We ran DFT-r2SCAN on a Ga atom (bonded to 5 O; to 6 O without the defect; 2.26 Å from the defect) at an O vacancy holding two H (charge +2; as one H on metal and a hydroxyl; the missing O was bonded to 2 In, 1 Ga and 1 Zn; nearest metals In at 2.0 Å, Zn at 2.1 Å, Ga at 2.3 Å, In at 2.8 Å and Zn at 3.2 Å) in amorphous InGaZnO4 (remark: such values missed their lab check; a learned potential made the glass) and found that its ⁷¹Ga NMR quadrupolar coupling parameter C_Q is 19.0 MHz and its quadrupolar asymmetry is 0.13.

We ran transition-state theory on rev-vdW-DF2//r²SCAN+rVV10 on the etch step H2O2(g) → H2O (near the surface, with no covalent bond to it) + O (on a further Si and a further H), with the surface's Si-H parted (the first reaction of H2O2 near the Si-H end group's bond of (*Si)3SiH) on Si(111) whose top-layer Si atoms each carry one H (lateral cell area of 1.15 nm²) (remark: r2SCAN+rVV10 missed its lab check on barriers; another bond may react more easily) and found that its log10 of the rate in s⁻¹ at which a free site reacts over the barrier with the gas at 1 Torr, 25 °C is -6.2, its log10 of the rate in s⁻¹ at which a free site reacts over the barrier with the gas at 1 Torr, 250 °C is -2.2, its log10 of the rate in s⁻¹ at which a free site reacts over the barrier with the gas at 1 Torr, 600 °C is 0.2, its log10 of the unimolecular rate constant in s⁻¹ at 25 °C, adsorbed state to transition state is 1.2 and its log10 of the unimolecular rate constant in s⁻¹ at 250 °C, adsorbed state to transition state is 6.0.

We ran DFT-r2SCAN on an O atom (bonded to 2 In and 2 Zn; 3.53 Å from the defect) at an O vacancy holding two H (charge +2; as one H on metal and a hydroxyl; the missing O was bonded to 1 In and 3 Zn; nearest metals Zn at 2.0 Å, Zn at 2.0 Å, In at 2.1 Å, Zn at 2.4 Å and Zn at 3.6 Å) in amorphous 1:1:2 indium-gallium-zinc oxide (remark: not checked against measurements; a learned potential made the glass; without the cell's charged background, about 0.2 eV higher per unit of positive charge; with the core hole its sign may differ) and found that its O 1s binding energy shift without final-state effects, relative to the O average in the defect-free film is -0.09 eV and its initial-state O 1s core-level binding energy shift relative to the same atom in the defect-free structure is 0.09 eV.

We ran DFT (LDA) on (Be, Sb) co-doped anatase TiO₂ (1 Be_Ti + 2 Sb_Ti in 8 f.u.) (lowest-energy configuration found, zero stress) (remark: the same calculation in r2SCAN+rVV10 missed its lab check; the rutile cell is partly reconstructed; these methods wrongly put other TiO2 phases below rutile) and found that its energy difference ΔE relative to the rutile structure is 104.8 meV per formula unit.

When one NH3 molecule in amorphous SiO2 with one OH group to six Si (modelled as Si36O75H6) (at one cell's bottleneck, in a ring of 10 Si and 10 O atoms, centred 2.37 Å from the nearest atom of the undisturbed glass, closest contact H to O 1.88 Å, at the transition state) is calculated with r²SCAN+rVV10 (remark: the glass is a bond-switching model; a lower path may be missing), the q_Bader(molecule) is 0.01 e, the maximum intramolecular bond distance is 1.018 Å, the displacement of the most displaced atom of the amorphous host is 0.37 Å and the strain energy of the glass network is 0.30 eV.

When the gas-phase dissociative electron attachment e⁻ + SnMeEt → SnMe + C2H5⁻ is calculated with B2GP-PLYP-D3(BJ)//ωB97X-D3(BJ) (remark: not checked against measurements), the minimum energy thermochemically required for the reaction at 0 K is 2.49 eV.

We ran r²SCAN+rVV10 on one Kr atom in amorphous SiO2 (at one cell's lowest site, centred 3.05 Å from the nearest atom of the undisturbed glass, closest contact Kr to O 3.13 Å) (remark: not checked against measurements; a learned potential made the glass) and found that its ΔE_sol (free gas → dissolved state, negative if exothermic) is -0.19 eV and its zero-point correction to the dissolution energy is 0.01 eV.

When the vapor-phase ligand metathesis of BBr₃ with SiH₃N(CH₃)₂ giving BBr₂N(CH₃)₂ and SiH₃Br is calculated with ωB97M-V//ωB97X-D3(BJ) (remark: not checked against measurements), the enthalpy change of the reaction at 298 K is -119.8 kJ/mol, the ΔG of reaction at 100 °C and 1 bar is -115.3 kJ/mol, the ΔG of reaction at 200 °C and 1 bar is -114.0 kJ/mol, the ΔG of reaction at 300 °C and 1 bar is -112.6 kJ/mol and the ΔG of reaction at 400 °C and 1 bar is -111.2 kJ/mol.

We ran r²SCAN on HSE06 geometries on W on Hf's site in monoclinic HfO2 (P21/c) (charge -2, spin 1, about C1 symmetry) (remark: this charge is never the stable one) and found that its N↑ − N↓ summed over all Hf atoms is 0.06 electrons, its N↑ − N↓ summed over all O atoms is 0.44 electrons and its N↑ − N↓ summed over all W atoms is 1.50 electrons.

We ran r²SCAN+rVV10 on wz-Al₀.₆₇Sc₀.₃₃N with a cation-site Ga concentration of 8.33% ((0001) epitaxial film, +1% biaxial strain, alloy modeled by one Al₂₈Sc₁₆Ga₄N₄₈ SQS) (remark: this method missed its lab check) and found that its high-frequency relative permittivity ε_∞ perpendicular to c is 5.09 and its electronic dielectric constant along [0001] is 5.35.

We ran LAK + Boltzmann transport with a constant mean free path on orthorhombic FeScB₄ (Pbam, No. 55) (r2SCAN-optimized geometry with lattice parameters c < a < b) (remark: the same calculation in r2SCAN missed its lab check; a component's sign depends on the scattering that is assumed) and found that its ordinary Hall coefficient R_0 at 295 K in a weak field parallel to a (negative for electron-like carriers) is -2.75 ×10⁻¹⁰ m³/C, its low-field Hall coefficient R_0 for H ∥ b at T = 295 K is -2.14 ×10⁻¹⁰ m³/C, its low-field ordinary R_H (295 K, H ∥ c) is -7.22 ×10⁻¹⁰ m³/C and its direction-averaged ordinary low-field Hall coefficient R_H at 295 K (negative for electrons) is -4.04 ×10⁻¹⁰ m³/C.

We ran r²SCAN-D4//ωB97X-D3(BJ) on gaseous RuF5 (name: ruthenium pentafluoride) (remark: not checked against measurements; a ground state's spin is unsure) and found that its electron affinity (adiabatic) is 4.23 eV and its vertical detachment energy of the anion is 4.74 eV.

We ran DFT-r2SCAN on an O atom (bonded to 2 Ga and 1 Zn; 3.68 Å from the defect) at an O vacancy holding one H (charge +1; as H on metal; the missing O was bonded to 2 Ga and 1 Zn; nearest metals Ga at 1.8 Å, Zn at 2.0 Å, Ga at 2.5 Å, Zn at 3.1 Å and Ga at 3.3 Å) in amorphous Ga-Zn oxide (Ga:Zn = 2:1) (remark: not checked against measurements; a learned potential made the glass; without the cell's charged background, about 0.2 eV higher per unit of positive charge; with the core hole its sign may differ) and found that its O 1s binding energy shift without final-state effects, relative to the O average in the defect-free film is 0.19 eV and its initial-state O 1s core-level binding energy shift relative to the same atom in the defect-free structure is -0.11 eV.

We ran r²SCAN+rVV10 on cation–anion codoped Pca2₁ Hf₀.₅Zr₀.₅O₂ (Nb on 6.25% of cation sites, N on 3.12% of anion sites) (stress-free boundary conditions, one quasirandom Hf₁₅Zr₁₅Nb₂O₆₂N₂ simulation cell, whole-cell polarization switching that swaps polar and spacer layers) (remark: this method missed its lab check; another path to the same state is lower; real films switch at far lower fields) and found that its E_c,int from the path's maximum slope, forward direction is 14.2 MV/cm and its homogeneous-switching coercive field from the path's steepest slope, backward is 14.6 MV/cm.

When a Zn atom (bonded to 4 O; 3.66 Å from the defect) at an O vacancy (charge 0; the missing O was bonded to 1 In and 4 Zn; nearest metals Zn at 1.7 Å, Zn at 1.7 Å, In at 2.3 Å, Zn at 2.3 Å and Zn at 2.4 Å) in indium zinc oxide (amorphous, 1 In per 5 Zn) is calculated with DFT-r2SCAN (remark: such values missed their lab check; a learned potential made the glass; it may ionize in a larger cell), the ⁶⁷Zn C_Q is -17.4 MHz and the quadrupolar asymmetry is 0.78.

When gaseous SiF3(NMe2) is calculated with PBE0-D3(BJ), the interatomic distance between the central silicon atom and the fluorine atom of the ligand is 1.576 Å, the interatomic distance between the central silicon atom and the nitrogen atom of the ligand is 1.671 Å, the intrinsic atomic orbital charge on the central Si is 1.99 e and the q_Bader(Si), central atom is 3.29 e.

We ran RPBE on substitutional Al on Si sites at the CoSi(001)/TiN(111) interface (B20 CoSi, Ti-terminated TiN) (solute coverage 1 atom per 1.15 nm², 6:15 coincidence cell, 0° rotation, TiN strained 1.5% and -2.4%) (remark: the same calculation in r2SCAN missed its lab check; an idealized interface, with no sites tried inside the TiN; the interface was relaxed in a higher electronic state; the conductor would break within itself first) and found that its ΔW_sep per solute atom (Rice-Wang), solute on the CoSi fracture surface, negative for embrittlement is 0.17 eV.

When an O atom (bonded to 3 In; 2.55 Å from the defect) at an O vacancy (charge +2; the missing O was bonded to 3 In; nearest metals In at 2.3 Å, In at 2.3 Å, In at 2.5 Å, In at 3.1 Å and In at 3.2 Å) in amorphous 10:1:1 indium-gallium-zinc oxide is calculated with DFT-r2SCAN (remark: such values missed their lab check; a learned potential made the glass), the C_Q(¹⁷O) is 4.85 MHz and the quadrupolar asymmetry is 0.31.

We ran r²SCAN+rVV10 on the reaction B-O + H2O → B-OH + H-O of one molecule with one B-O bond in borophosphosilicate glass (BPSG) with 3 B and 2 P atoms per 14 Si atoms (Si₂₈B₆P₄O₇₅ cell) (at one 1.37 Å bond picked for a low transition state, with the attacked B bonded to 3 O, and the leaving O to 1 B and 1 Si at an angle of 123° to the bond, in the product) (remark: the glass is a bond-switching model; other bonds change too) and found that its Bader charge on B at the site of attack is 2.45 e, its net atomic charge of the leaving O from Bader analysis is -1.51 e, its Bader charge of the molecule-derived O is -1.47 e and its transferred-H Bader charge is 0.69 e.

When dissociative electron attachment to gas-phase TaH₂ yielding TaH⁻ + H is calculated with B2GP-PLYP-D3(BJ)//ωB97X-D3(BJ) (remark: not checked against measurements; a ground state's spin is unsure), the minimum energy thermochemically required for the reaction at 0 K is 2.05 eV.

When monoclinic Hf₀.₅Zr₀.₅O₂, space group P21/c, doped with beryllium (3.12% of cation sites) and containing 1.56% compensating oxygen vacancies (in-plane lattice fixed to the polar phase's (001) plane at +2% biaxial strain, most stable orientation of this phase, one Zr₁₆Hf₁₅BeO₆₃ special quasirandom structure) is calculated with r²SCAN+rVV10 (remark: not checked against measurements), the direction-averaged clamped-strain static permittivity is 18.1, the strain-clamped static permittivity along the film normal, with both the long axis and the twofold axis in the plane of the film is 20.2, the mean high-frequency relative permittivity is 4.64, the ε_min^S (static, smallest principal value) is 15.2, the intermediate principal clamped static permittivity ε^S is 18.7 and the maximum principal value of the clamped static dielectric tensor (constant strain) is 20.3.

When the transition state of the gas-phase abstraction Ru(dmpd)2 + CH3 → Ru(CH3C(CH2)CHC(CH2)CH2)(dmpd) + CH4 (doublet path; dmpd: 2,4-dimethylpentadienyl) is calculated with ωB97X-D3(BJ), the imag. freq. (abs. value) is 1722 cm-1, the overall charge on the first reactant's atoms by Hirshfeld (stockholder) partitioning is 0.01 e and the sum of atomic spin populations over the first reactant is 0.47.

When the gas-phase dissociation ZrF4(NMe3) → ZrF3(NMe3) + F is calculated with r²SCAN-D4//ωB97X-D3(BJ) (remark: not checked against measurements), the energy required to break the bond at T = 0 K is 6.75 eV.

When normal O site near the interface of an amorphous HfO₂ film on amorphous InGaZnO₄ (1.8 Å into the amorphous HfO2 from interface 2, total charge +1, reaction: O-H → H on another O, sought towards the channel's middle) is calculated with HISS + transition-state theory with a kT/h prefactor (remark: one path at one site in one model; not checked against measurements), the log10 of the ZPE-corrected forward rate constant in s⁻¹ at 125 °C is 3.4 and the log10 of the ZPE-corrected forward rate constant in s⁻¹ at 400 °C is 7.5.

When La on Hf's site in a stack of amorphous HfO2 and amorphous SiO2 between TiN(001) electrodes with 1.7 more O per nm² (2.9 Å from the electrode's outer plane at interface 1 (with the amorphous HfO2), at a site bonded to 1 N + 6 O, 8.6×10¹³ per cm²) is calculated with DFT-PBEsol (remark: one site in one model), the number of electrons donated to the metal gate by the defect, Bader partitioning is -0.45 and the lanthanum Bader charge is 2.00 e.

When CH₃CH₂C(O)CHCCHC* + O* -> CH₃CHC(O)CHCCHC* + OH* on Ru (0001) is calculated with rev-vdW-DF2 (remark: the barrier may be too low, as DFT didn't follow the whole path), the C–H distance in the transition state, breaking bond is 1.61 Å, the H–O distance in the transition state, forming bond is 1.09 Å, the TS imaginary mode frequency with a frozen slab (absolute value) is 326 cm-1, the Q_ads^TS (Bader, net) is -1.88 e and the ZPE correction to E_a,fwd is -0.12 eV.

When H2O adsorbed on a full inhibitor layer of (dimethylamino)trimethylsilane (bound by SiMe3(NMe2) + H* → SiC3H9* + C2H7N; 2.0 per nm²) on β-Si3N4(0001) with 6.0 OH and 6.0 NH per nm² (1.50 nm² cell) is calculated with optB88-vdW//r²SCAN+rVV10 (remark: r2SCAN+rVV10 missed its lab check on layers' densities and losses; the slab has a lower form), the molecular adsorption energy (negative if bound) is -0.39 eV.

When a single W adatom on monolayer MoS2 is calculated with HSE06+D3(BJ)//r²SCAN+rVV10 (remark: the same calculation in r2SCAN+rVV10 missed its lab check on metal adatoms; the adatom is metastable, as it's lower once it enters or rearranges the surface), the adatom adsorption energy, E_ads = E(slab+atom) − E(slab) − E(atom) is -2.098 eV.

We ran transition-state theory on PBE0-D3(BJ) on the gas-phase reaction In(NEtMe)3 → InH(NEtMe)2 + MeN=CHMe (remark: not checked against measurements) and found that its log10 of the high-pressure-limit rate constant in s⁻¹ at 200 °C is -2.2, its log10 of the high-pressure-limit rate constant in s⁻¹ at 300 °C is 0.4 and its log10 of the high-pressure-limit rate constant in s⁻¹ at 400 °C is 2.3.

We ran transition-state theory on rev-vdW-DF2//r²SCAN+rVV10 on the reaction MoF6 → MoF6* (between the inhibitors) at a full inhibitor layer of butanethiol (bound by BuSH → C4H9S* + ½ H2; 5.6 per nm²), less one molecule per cell, on bare TiN(100) (1.78 nm² cell, gas at 10 Pa) (remark: not checked against measurements; from a constrained structure, not a true saddle; the inhibitors move aside, over an unknown barrier; the reference layer relaxed to a lower form; the top may be a constrained point on the way into the layer; with estimated vibrations) and found that its log k_b (base 10, backward reaction, s⁻¹) at 400 °C is 0.2 and its log10 of the reactive sticking coefficient at 400 °C is -0.2.

When surface-bound MoOBr₂ on (101̄1)-oriented hexagonal MoSi₂ with silicon termination is calculated with optB88-vdW//rev-vdW-DF2 (remark: the same calculation in rev-vdW-DF2 missed its lab check on binding energies), the harmonic Gibbs free energy of adsorption at 10 Pa and 200 °C is -2.92 eV, the harmonic Gibbs free energy of adsorption at 10 Pa and 300 °C is -2.62 eV and the harmonic Gibbs free energy of adsorption at 10 Pa and 400 °C is -2.31 eV.

When Al(CH₃)ClF on the Al/Ir-terminated (110) surface of IrAl is calculated with detailed balance with unit sticking on rev-vdW-DF2 (remark: this method missed its lab check on binding energies), the common logarithm of the desorption rate coefficient k_des in s⁻¹ at 200 °C is -3.3, the common logarithm of the desorption rate coefficient k_des in s⁻¹ at 300 °C is 0.3 and the common logarithm of the desorption rate coefficient k_des in s⁻¹ at 400 °C is 2.9.